compound  symmetry  case  theory  remark  largest host-atom relaxation distance [Å]
TaNb2Ir  P42/mmc  neutral N interstitial, 32-atom cell  r²SCAN  doubtful: the cell's symmetry or starting geometry may have kept it from a lower structure  0.129